{"compound": "β-Ga2O3", "space_group": "C2/m", "system": "substitutional Te impurity at the O site, oxygen site having 3 gallium neighbours, mean distance 1.91 Å, excess of spin-up over spin-down worth 1 μB at charge +3 and 0 μB at charge +2", "method": "HSE06", "remark": "one charge is never the lowest (negative U); such values missed their lab check", "Franck–Condon relaxation energy in charge state +3 after a vertical transition from charge state +2 [eV]": 1.08, "Huang-Rhys parameter for charge state +3, from the relaxed geometry of charge state +2": 41, "accepting-mode phonon energy ħΩ for charge state +3, along the +3/+2 configuration coordinate [meV]": 21, "Franck–Condon relaxation energy in charge state +2 after a vertical transition from charge state +3 [eV]": 1.13, "Huang-Rhys parameter for charge state +2, from the relaxed geometry of charge state +3": 44, "accepting-mode phonon energy ħΩ for charge state +2, along the +3/+2 configuration coordinate [meV]": 21}
{"compound": "bare Cu(111)", "system": "reaction [C4H4N]* + Hf(NMe2)4 → NMe2* + [C4H4N]Hf(NMe2)3* (Hf(NMe2)4 = tetrakis(dimethylamido)hafnium) at a full inhibitor layer of pyrrole (bound by pyrrole → C4H4N* + ½ H2; 4.0 per nm²), less one molecule per cell,, 1.48 nm² cell, gas at 10 Pa", "method": "transition-state theory on rev-vdW-DF2//r²SCAN+rVV10", "remark": "not checked against measurements; with estimated vibrations", "log10(k/s⁻¹) from the adsorbed state at 250 °C": 9.3}
{"compound": "bulk diffusion of C in fcc Rh", "method": "RPBE", "remark": "the same calculation in r2SCAN missed its lab check", "activation energy of diffusion, E_a, with any defect formation energy included [eV]": 1.54}
{"compound": "ordered Hf0.5Zr0.5O2", "space_group": "Pc", "system": "vacancy on the O sublattice adjacent to a substitutional C impurity at the O site, polar orthorhombic phase, Hf and Zr in alternate (001) planes, charge +3, spin 1/2, on the O site with 1 Hf and 2 Zr at a mean 2.11 Å and the O site with 2 Hf and 1 Zr at a mean 2.11 Å, about C1 symmetry", "method": "PBEsol on HSE06 geometries", "spin population summed over all C atoms [electrons]": 0.61, "spin population summed over all Hf atoms [electrons]": 0.07, "spin population summed over all O atoms [electrons]": 0.24, "spin population summed over all Zr atoms [electrons]": 0.08}
{"compound": "Ga/F co-doped SrTiO3 perovskite (1 Ga replacing Ti and 1 F replacing O per 4 f.u.)", "system": "lowest-energy ordering sampled, stress-free Pm structure", "method": "HSE06 on r²SCAN+rVV10 geometries", "remark": "not checked against measurements", "computed VBM–CBM gap [eV]": 3.43}
{"compound": "pristine W(110)", "system": "reaction Hf(NMe2)4 → C8H23HfN4* + H* (by C-H scission; Hf(NMe2)4 = tetrakis(dimethylamido)hafnium) at a full inhibitor layer of ethanol (bound by EtOH → C2H5O* + ½ H2; 6.7 per nm²), less one molecule per cell,, 1.48 nm² supercell, gas pressure 10 Pa", "method": "transition-state theory on optB88-vdW//r²SCAN+rVV10", "remark": "not checked against measurements; assumes that the H is carried off; its electronic state is in doubt; the reference layer relaxed to a lower form; with estimated vibrations", "log10 of the net turnover frequency in s⁻¹ at 150 °C, neglecting competing reactions": -12.7, "log10 of the net turnover frequency in s⁻¹ at 250 °C, neglecting competing reactions": -11.6, "log10 of the net turnover frequency in s⁻¹ at 350 °C, neglecting competing reactions": -10.8}
{"compound": "aqueous-phase Si–O bond scission by HF + H3O⁺ in the SiO2 model cluster Si(OSiH3)(OH)2-OH", "system": "3 additional explicit water molecules, 1 M preassociated etchant, associative pathway", "method": "ωB97M-V/SMD//B3LYP-D4", "remark": "this method missed its lab check", "effective activation Gibbs energy at 25 °C (maximum rise above the lowest preceding minimum, reactants included) [kJ mol⁻¹]": 63.8, "base-10 logarithm of the per-bond Eyring rate in s⁻¹ at 25 °C and a pre-associated etchant concentration of 1 mol L⁻¹": 1.6}
{"compound": "amorphous In-Zn oxide (In:Zn = 5:1)", "system": "In atom (bonded to 6 O; 3.35 Å from the defect) at an O vacancy holding one H (charge +1; as H on metal; the missing O was bonded to 4 In; nearest metals In at 2.2 Å, In at 2.3 Å, In at 2.5 Å, In at 2.7 Å and Zn at 2.9 Å)", "method": "r2SCAN", "remark": "such values missed their lab check, which had only other elements; a learned potential made the glass", "C_Q(¹¹⁵In) [MHz]": 175, "quadrupole asymmetry parameter η": 0.85}
{"compound": "amorphous indium gallium zinc oxide with an atomic ratio of In:Ga:Zn = 2:1:2", "system": "O atom (bonded to 2 In, 1 Ga and 1 Zn at 1.90 to 2.26 Å), quenched, defect-free, sample ID 4", "method": "r²SCAN with semicore states", "remark": "such values missed their lab check; a learned potential made the glass", "¹⁷O C_Q [MHz]": 0.90}
{"compound": "amorphous indium gallium zinc oxide with an atomic ratio of In:Ga:Zn = 1:3:6", "system": "Zn atom (bonded to 4 O; 3.49 Å from the defect) at an O vacancy holding two H (charge 0; as two H on metals; the missing O was bonded to 1 In, 1 Ga and 2 Zn; nearest metals Ga at 1.8 Å, Zn at 1.8 Å, Zn at 2.5 Å, In at 2.9 Å and Zn at 3.5 Å)", "method": "HSE06 on r²SCAN geometries", "remark": "such values missed their lab check; a learned potential made the glass; includes a lasting rearrangement of the glass", "nuclear quadrupole coupling constant C_Q of ⁶⁷Zn [MHz]": -16.5}
{"compound": "reaction MoH2Cp2* → MoH2(cyclo[CCHCHCHCH])(Cp)* + H* on Mo(110) precovered with 11.4 NH per nm²", "system": "supercell area of 1.75 nm²", "method": "r²SCAN+rVV10//rev-vdW-DF2", "remark": "the same calculation in rev-vdW-DF2 missed its lab check on clean surfaces' barriers; it may split as it lands; the layer rearranges into a higher form than its reference, and a lower one may exist; the barrier may be too low, as DFT didn't follow the whole path", "forward barrier E_a,fwd, referenced to the adsorbed reactant [eV]": 1.52}
{"compound": "gaseous SbO", "system": "name: antimony monoxide", "method": "ωB97M-V without VV10//ωB97X-D3(BJ)", "total dipole moment [D]": 3.68}
{"compound": "reaction star-C4* → CCC* + C* on Al/Co-terminated CoAl(110)", "system": "star-C4: three bare carbon atoms around a fourth", "method": "optB88-vdW//rev-vdW-DF2", "remark": "the same calculation in rev-vdW-DF2 missed its lab check; the program warned about an electronic state", "forward barrier E_a,fwd, referenced to the adsorbed reactant [eV]": 0.58}
{"compound": "bond scission of adsorbed N(CH3)3 that gives CH3N(CH2)CH3* and H* on nickel (111)", "method": "RPBE//rev-vdW-DF2", "remark": "not checked against measurements", "reaction energy with each species adsorbed separately [eV]": 0.26}
{"compound": "wurtzite Zn0.67Mg0.33O doped with Hf (2.08% of cation sites), charge-compensated by cation vacancies (2.08% of cation sites)", "system": "unstressed, disorder represented by a single Zn30Mg16HfO48 quasirandom cell", "method": "HSE06", "remark": "not checked against measurements", "lattice parameter a [Å]": 3.279, "lattice constant c [Å]": 5.124}
{"compound": "cleavage of the HfHCl2–H bond in gas-phase HfH2Cl2", "method": "ωB97M-V//ωB97X-D3(BJ)", "remark": "not checked against measurements", "bond cleavage energy at 0 K [eV]": 3.32}
{"compound": "gaseous Ir(hfac)", "system": "name: (hexafluoroacetylacetonato)iridium", "method": "r²SCAN-D4//ωB97X-D3(BJ)", "remark": "not checked against measurements; an electronic state is unsure", "vertical electron affinity [eV]": 1.60}
{"compound": "am-InGaZnO4", "system": "O atom (bonded to 1 In, 1 Ga and 1 Zn; 3.07 Å from the defect) at an O vacancy holding one H (charge -1; as H on metal; the missing O was bonded to 1 In and 3 Zn; nearest metals In at 1.4 Å, Zn at 2.2 Å, Zn at 2.4 Å, Zn at 3.0 Å and In at 3.2 Å)", "method": "r2SCAN", "remark": "not checked against measurements; a learned potential made the glass; metals trap two of the electrons, and in HSE06 such forms are almost never as stable as charge +1; includes a lasting rearrangement of the glass; without the cell's charged background, about 0.2 eV higher per unit of positive charge; with the core hole its sign may differ", "O 1s binding energy shift in the initial-state approximation, relative to the O mean in the pristine film [eV]": -0.28, "initial-state O 1s core-level binding energy shift relative to the same atom in the defect-free structure [eV]": 0.05}
{"compound": "the intermediate in the aqueous oxidation of the Si-H bond of SiH(SiH3)2-H (a cluster model of silicon) by HO2⁻", "system": "3 further explicit waters, etchant at 1 mol/L, multistep oxidation; at this point: adduct", "method": "B3LYP-D4/C-PCM", "r(Si–H_leaving) [Å]": 1.563, "Si–O bond distance (new bond) [Å]": 1.988, "angle subtended at the central atom by the added group and the leaving group [degrees]": 175}
{"compound": "monoclinic HfO2", "space_group": "P21/c", "system": "O self-interstitial, charge +1, spin 1/2, about C1 symmetry, nucleus: O with 1 O at 1.38 Å and 3 Hf at 2.17 to 2.77 Å, part of the defect and with the most spin", "method": "PBEsol on HSE06 geometries", "isotropic hyperfine interaction with the oxygen-17 nucleus [MHz]": -20.4, "oxygen-17 anisotropic hyperfine constant b, defined by A∥ = a + 2b [MHz]": -82.4, "atomic spin population (Voronoi partitioning) [electrons]": 0.451}
{"compound": "BN", "space_group": "F-43m", "system": "interstitial Cr", "method": "G₀W₀@r²SCAN + r²SCAN relaxation energies", "remark": "a lower state may be missing; less sure for a partly filled d or f shell; the host's gap may be too narrow; not converged with the cell's size; not checked against measurements", "trap level E_t − E_v (+/0) [eV]": 3.41}
{"compound": "CH2CHCH2(a) → CH2CCH2(a) + H(a) on the Si-terminated (111) face of NiSi2", "method": "rev-vdW-DF2", "remark": "not checked against measurements", "reaction energy with each species adsorbed separately [eV]": 0.18}
{"compound": "HCl adsorbate on the clean (111) surface of iridium", "system": "molecularly adsorbed at 0.98 per nm²", "method": "r²SCAN+rVV10", "remark": "at best metastable, as a reacted form is lower in r2SCAN+rVV10", "sum of the net atomic Bader charges over the adsorbate [e]": 0.09, "adsorbate-induced work-function shift, Δφ [eV]": -0.53}
{"compound": "the gas-phase oxidative addition Pt(CH3)2(cod) + CH3OH → PtH(CH3O)(CH3)2(cod)", "system": "cod: 1,5-cyclooctadiene", "method": "PW6B95-D3(BJ)//ωB97X-D3(BJ)", "remark": "the same calculation in ωB97M-V missed its lab check on transition metals' reaction enthalpies; the path may end in a higher isomer of the product", "enthalpy change from reactants to products at 298 K [kJ mol⁻¹]": 99.2}
{"compound": "Ru(0001), with a quarter layer of O in hcp hollows (2×2)", "system": "Pt atom (in C9H15Pt; bonded to 8 C) of the adsorbed product of the step Pt(MeCp)Me3 → C9H15Pt* + H* (Pt(MeCp)Me3 dissociates at a C-H bond of the ring's methyl), coverage 0.99 per nm²", "method": "r²SCAN on r²SCAN+rVV10 geometries", "remark": "the product may have lower forms", "ground-state partial charge on Pt from Bader analysis [e]": 0.48, "Bader charge on core-ionised Pt, counting the hole's positive charge [e]": 0.45, "gain in QTAIM electron population of the adsorbate due to the core hole (exaggerates the charge transfer)": 0.75}
{"compound": "hydrogenated amorphous silicon carbonitride (SiCN:H) with 39% H (modelled as Si36N22C28H54)", "system": "reaction Si-CH3 + HF → Si-F + CH4 of one molecule with one Si-CH3 bond, at one 1.87 Å bond picked for a low transition state, with the attacked Si bonded to 2 N and 2 C, and the leaving C to 3 H and 1 Si at angles of 110°, 111° and 113° to the bond", "method": "r²SCAN+rVV10", "remark": "this method missed its lab check on reaction energies; the glass is a bond-switching model", "reaction energy (relative to the gas-phase molecule and pristine glass, by-product in the gas phase, negative if exothermic) [eV]": -1.64}
{"compound": "Cu2Al3", "space_group": "P-3m1", "method": "r²SCAN+rVV10//rev-vdW-DF2", "harmonic formation enthalpy at 298 K [eV/atom]": -0.186}
{"compound": "gaseous CoMe2", "system": "name: dimethylcobalt", "method": "ωB97M-V//ωB97X-D3(BJ)", "remark": "spin-contaminated; not a one-electron transition, so may not be a spectrum's first strong band", "proportion of C 2p character in the vertically ionised molecular orbital [%]": 83, "proportion of C 2s character in the vertically ionised molecular orbital [%]": 6, "proportion of Co 3d character in the vertically ionised molecular orbital [%]": 4, "fraction of the vertically ionized orbital outside the occupied free-atom shells [%]": 5, "rms radius of the hole orbital for vertical ionization [Å]": 2.0}
{"compound": "H-atom loss on electron ionization of gaseous Mo(O)HCl (products: MoOCl⁺ + H + 2 e⁻)", "method": "PBE0-D3(BJ)//ωB97X-D3(BJ)", "remark": "not checked against measurements", "reaction threshold energy from thermochemistry at 0 K [eV]": 11.14}
{"compound": "polar orthorhombic (Pca21) ZrO2 with Sn on 6.25% of the cation sites and uncompensated vacancies on 3.12% of the O sites", "system": "stress-free, one quasi-random Zr30Sn2O62 cell, uniform polarization reversal with oxygen crossing the cation planes, through Pbcm", "method": "PBEsol", "remark": "not checked against measurements", "ferroelectric switching energy barrier [meV per formula unit]": 116.5, "energy of the polarization-reversed state with respect to the starting state, for a fixed dopant arrangement [meV per formula unit]": 0.0, "c-axis spontaneous polarization, half the polarization change on switching [μC/cm²]": 65.3}
{"compound": "Si", "space_group": "Fd-3m", "system": "interstitial tungsten atom at a 90° Shockley partial dislocation, Burgers vector 1/6⟨112⟩, line along ⟨110⟩, glide plane (111), core structure: glide set, with the double-period reconstruction, one defect per 15.4 Å of line", "method": "r2SCAN", "remark": "this method missed its lab check", "defect–dislocation interaction energy, attraction counted as positive, Fermi energy 0.07 eV above the valence band edge [eV]": 0.47, "defect–dislocation interaction energy, attraction counted as positive, Fermi energy 0.59 eV above the valence band edge [eV]": 0.48}
{"compound": "amorphous Al2O3 with 7.2 OH per nm²", "system": "reaction [C5H9O2]* + MoCl5 → Cl* + [C5H9O2]MoCl4 at a full inhibitor layer of pivalic acid (bound by tBuCOOH + OH* → C5H9O2* + H2O; 3.6 per nm²), less one molecule per cell,, 1.11 nm² cell, gas at 10 Pa", "method": "transition-state theory on optB88-vdW//r²SCAN+rVV10", "remark": "not checked against measurements; from a constrained structure, not a true saddle; one patch of a glass that a learned potential made; the slab has a lower form; with estimated vibrations", "log10 of the net turnover frequency in s⁻¹ at 250 °C, neglecting competing reactions": -4.1, "log10 of the net turnover frequency in s⁻¹ at 400 °C, neglecting competing reactions": -3.7, "log10 of the net turnover frequency in s⁻¹ at 550 °C, neglecting competing reactions": -3.5}